Within r2SCAN, Te substituting for Br in a sheet of Sc2O2ClBr (1 in 4) is found to have a net spin magnetic moment per cell of 1 μ_B and a maximum atom-resolved spin moment of 0.592 μ_B.

Within PBEsol, PdNiGeSi (space group Pmn21) is found to have a lowest q = 0 optical phonon frequency ν_opt (minus sign if imaginary) of 100.4 1/cm.

Within PBEsol, a (11-20)-oriented surface of rhombohedral Al2Ga2NP3 (space group R3m) (7.3 Å slab) is found to have a theoretical lowest direct bandgap of 1.620 eV.

Within PBEsol, a titanium substitutional on aluminum (Ti_Al) in monoclinic Al2As4Sr3 (space group C2/c) (1/8 substitution) is found to have a net spin magnetic moment per cell of 1 μ_B and a maximum atom-resolved spin moment of 0.545 μ_B.

Within r²SCAN+rVV10+SOC, a (100)-oriented surface of tetragonal Al3GaLa (space group I4mm) (4.3 Å slab) is found to have a WF of 4.20 eV.

Within r²SCAN+D4, a (11-20)-oriented surface of rhombohedral BaSrTe2 (space group R3m) (7.0 Å slab) is found to have an EA of 2.05 eV.

Within HSE12, a (010)-oriented surface of monoclinic BiBrO2Sr (space group P21/m) (8.5 Å slab) is found to have a theoretical E_gap of 4.61 eV.

tetragonal AgCu2InSe4Ti (space group P-42m) was studied in HSE06 (remark: doubtful: the cell and its end members may not have kept one structure), where its ΔE_mix vs. P-43m Ag3InTiSe4 and P-43m Cu3InTiSe4 equals -17.25 meV per atom.

Within HSE06, TaNb7O12 (space group R3) is found to have a theoretical E_gap of 0.72 eV.

Within PBEsol, a (101)-oriented surface of tetragonal Cu2La2Mg (space group P4/mbm) (3.5 Å slab) is found to have a WF of 3.01 eV.

An ultrathin sheet of triclinic niobium oxide dibromide (space group P-1) (N = 2 layers) was studied in r2SCAN (remark: doubtful), where its harmonic average of the effective mass of holes over crystal directions equals 5.411 m_e.

Os substituting for Re (site 2 of 3) in Cs4Re6Se13 (space group C2/c) (1 in 12) was studied in SCAN, where its net spin magnetic moment per cell equals 1 μ_B and its maximum atom-resolved spin moment equals 0.264 μ_B.

A copper substitutional on zinc (Cu_Zn) in rhombohedral CoO6Sr3Zn (space group R-3c) (1/4 substitution) was studied in PBEsol, where its N(E) within ~0.4 eV of EF equals 0.374 states/eV per atom, its spin polarization P close to the Fermi level equals -72.50 %, its net spin magnetic moment per cell equals 3 μ_B and its maximum atom-resolved spin moment equals 0.666 μ_B.

tetragonal BaCoSi (space group P4/nmm) was studied in PBEsol, where its mean atomic volume equals 24.8 Å3/atom.

A bismuth substitutional on titanium (Bi_Ti) in orthorhombic lanthanum titanium trioxide (space group Pnma) (1/8 substitution) was studied in HSE06, where its N(E) within ~0.4 eV of EF equals 0.275 states/eV per atom.

Within SevenNet-l3i5 (machine-learned potential), trigonal As2MgO6 (space group P-31m) is found to have a ΔHf of -1.59 eV atom⁻¹.